{"compound": "carbon interstitial (C_i) in the vicinity of the SiO2–4H-SiC(11-20) interface", "system": "4.6 Å into the amorphous SiO2 from interface 2, bonded to 1 O + 1 Si at charge +2, bonded to 1 O + 2 Si at charge -2, Fermi level at the VBM of 4H-SiC, against graphite", "method": "r²SCAN", "remark": "one site in one model; includes a wider rearrangement of the stack; not checked against measurements", "E_form(q = +1) [eV]": 4.61, "E_form(q = 0) [eV]": 4.72}
{"compound": "Al(dmap)I adsorbed on Al-terminated NiAl(100)", "system": "dmap: 1-dimethylamino-2-propoxide", "method": "rev-vdW-DF2", "remark": "this method missed its lab check; some starts fell apart, so it may be short-lived", "formation energy from Al(s), CH4(g), H2O(g), NH3(g), HI(g) and H2(g) [eV]": -0.23}
{"compound": "interstitial fluorine in amorphous indium gallium zinc oxide (In:Ga:Zn = 2:2:1)", "system": "at a site where it rests at charge -1 as a fluoride ion, with F bonded to Zn at 2.00 Å, In at 2.20 Å, In at 2.47 Å, Fermi level at the conduction band minimum, against ½F2", "method": "DD-PBE0", "remark": "a learned potential made the glass; not checked against measurements; one site in one model; includes a lasting rearrangement of the glass", "E_form, charge state -1 [eV]": -3.57}
{"compound": "CHCHCHCHCCHCH adsorbate on a Ni/Si-terminated NiSi(010) slab (bulk axes b < a < c)", "method": "optB88-vdW//rev-vdW-DF2", "remark": "the same calculation in rev-vdW-DF2 missed its lab check", "E_f (vs. CH4(g), H2(g)) [eV]": 6.68}